{"compound": "gaseous TeH(OEt)⁻", "system": "doublet, anion of: ethoxohydridotellurium", "method": "ωB97X-D3(BJ)", "distance from central Te to ligand H [Å]": 1.656, "r(Te-O) [Å]": 2.399, "angle subtended at Te by H and O [°]": 80}
{"compound": "gaseous TeH(SMe)", "system": "name: hydrido(methanethiolato)tellurium", "method": "ωB97X-D3(BJ)", "distance from central Te to ligand H [Å]": 1.657, "r(Te-S) [Å]": 2.349, "angle subtended at Te by H and S [°]": 96}